Calculated properties

- Fe₂Pt₂PdNi₂ in C2/m: MACE-MPA-0 (machine-learned potential) compression modulus 194 GPa
- Ti₄MoC₅ in R3̄m: GFN1-xTB (tight binding) compression modulus 235 GPa
- Zr₂PdAl₃ in P6₃/mmc: PET-OMat-S (machine-learned potential) compression modulus 119 GPa
- Y₂Ga₂ICl₇ in P1: rVV10 compression modulus 13 GPa
- Ba2CaLaTe4 in P2/m: HSE12s compression modulus 39 GPa
- LaScTiIr₂ in I4̄m2: MACE-MPA-0 (machine-learned potential) compression modulus 111 GPa
- MgCu₄P₂ in P4₂/mnm: MACE-MPA-0 (machine-learned potential) compression modulus 104 GPa
- Ga₄Al₃N₇ in Cm: PBEsol compression modulus 194 GPa
- La4PdPS2 in P2/m: r²SCAN compression modulus 75 GPa
- BaAgO₂ in Cmmm: r²SCAN compression modulus 96 GPa
- Ca2Al2SiGeO8F2 in C2: r²SCAN compression modulus 132 GPa
- Co₂Ni in I4₁/amd: PET-OMat-S (machine-learned potential) compression modulus 179 GPa
- LaZn₂GaAl in Imm2: PET-MAD-S 1.6 (machine-learned potential) compression modulus 76 GPa
- GaAl₃SbPAs₂ in Amm2: PBEsol compression modulus 69 GPa
- Co₄NiSi₁₀ in I4/mmm: SevenNet-l3i5 (machine-learned potential) compression modulus 177 GPa
- LaY₃Zn₃Ga in R3m: PBEsol compression modulus 63 GPa
- MgNiIn in Pnma: SevenNet-l3i5 (machine-learned potential) compression modulus 67 GPa
- Ca₃MgS₄ in Cmmm: PBEsol compression modulus 65 GPa
- RbLiZnO₂ in C2/m: PBEsol compression modulus 61 GPa
- Co₄Cu₃ in R3̄m: PET-OMat-S (machine-learned potential) compression modulus 170 GPa
- CdSnPSb in Cc: PET-OMAD-S (machine-learned potential) compression modulus 51 GPa
- Y₃Sc₂Sb₃ in P6₃/mcm: HSE03 compression modulus 73 GPa
- Zr4Cu4AlGa3 in P-43m: PBEsol compression modulus 123 GPa
- Sr₂Cu₂HfSe₅ in C2/m: PET-OMat-S (machine-learned potential) compression modulus 46 GPa
- Mg₂Sc₂Ag₃ in R3̄m: PET-OMat-S (machine-learned potential) compression modulus 58 GPa
- molybdenum (Mo): SG4 compression modulus 281 GPa; vs measured: bulk modulus = 261 GPa (293 K)
- Mg₆Bi₂N in Fm3̄m: MACE-MPA-0 (machine-learned potential) compression modulus 45 GPa
- Ti5Ru4Pd in P4/mmm: PBEsol compression modulus 218 GPa
- BaHfP₂ in C2/m: r²SCAN compression modulus 77 GPa
- Ta3NbNi12 in Immm: MACE-MPA-0 (machine-learned potential) compression modulus 223 GPa
- TiAlV₂C₄ in C2/m: PBEsol compression modulus 280 GPa
- Co₃Pd in I4/mmm: EAM (force field) compression modulus 175 GPa